* CuHg2AlSe4 (I-4): TM average volume per atom 24.9 Å³/atom
* CuLi<sub>2</sub>As (Cmcm): DFT (r2SCAN) average volume per atom 15.9 Å³/atom